| Compound | Case | Method | Remark | Transition level above valence band of Al0.25Ga0.75N (-2/-3) [eV] | Transition level below conduction band of Al0.25Ga0.75N (-2/-3) [eV] | Transition level above valence band of amorphous SiO2 (-2/-3) [eV] | Transition level below conduction band of amorphous SiO2 (-2/-3) [eV] |
|---|---|---|---|---|---|---|---|
| a Ga vacancy near the interface of SiO2 on the polar faces of Al0.25Ga0.75N | 1.2 Å into the Al0.25Ga0.75N from interface 2, the N face, (000-1), of Al0.25Ga0.75N against SiO2, at a site bonded to 4 N | hybrid DFT (HSE06) | one site in one model; the defect moves or rebonds away from this site; not converged with the cell's size; an unsure charge correction; this method missed its lab check | 2.27 | 1.45 | 3.16 | 4.31 |